Simulation summary

| Formula | Space group | Theory | Film k at 248 nm | Film RI at 248 nm |
|---|---|---|---|---|
| RuGaO4 | Cmmm, No. 65 | r2SCAN, with independent particles | 1.09 | 2.46 |
| InTi3O | Cmcm, No. 63 | r2SCAN, with independent particles | 2.12 | 1.87 |